With SevenNet-0 (machine-learned potential), we obtain for Rb2IrO2F4 (C2/m, #12) a V/N of 17.4 Å³/atom. With DFT-PBEsol, we obtain for VMo3B4 (Pm, #6) a lattice parameter a of 4.453 Å, a cell parameter along the b axis of 3.040 Å, a cell parameter along the c axis of 5.841 Å, a density ρ of 8.023 g/cm^3, a mean nearest-neighbour (NN) spacing of 2.048 Å and an average distance from V to its 7 nearest neighbors of 2.295 Å. With GAM, we obtain for Bi substituting for Ca (site 3 of 3) in CaGeO3 wollastonite (P-1) (1 in 6) (remark: doubtful: it includes the strain energy of another functional's geometry) a substitutional energy of 5.81 eV. Calculations on Mg3ZnIn (C2/m) with DFT-PBEsol yield a ΔEf of -0.07 eV atom⁻¹. With OFR2, we obtain for In4Ga2As3Sb3 (Pm, #6) a DOS within ~0.4 eV of EF of 0.066 states/eV per atom. With r2SCAN+rVV10, we obtain for Cd substituting for Ga in Y4PdAg2Ga (R-3m) (1 in 4) a substitutional energy of 0.64 eV. Calculations on the (100) surface of Mg3Zn2 (Immm) (6.6 Å film) with r2SCAN+D3(BJ) yield an E_surf of 1.08 J m-2. With HSE06+D3(BJ), we obtain for a neutral Te interstitial in Hf4Se5Te3 (Pm) (24-atom cell, from the pure elements) (remark: doubtful: it includes the strain energy of another functional's geometry) a formation energy of 2.04 eV.